DFT results

formula & case & functional & remark & qB(reacting Ru, TS) [e] & qB(reacting H, TS) [e] \\
\hline
clean RuO₂(110) & reaction MeOH → OMe* + H* (dissociative adsorption), 1.18 nm² slab cell & r2SCAN+rVV10 & r2SCAN+rVV10's magnetism here may be an artefact & 1.84 & 0.63 \\